DFT results

formula	theory	remark	insulator mass density ρ [g/cm³]	ε∞ of the gate dielectric
a-Mg2Sc2O5 in contact with GaN	DFT (r2SCAN)	a learned potential made the glass	3.30	3.54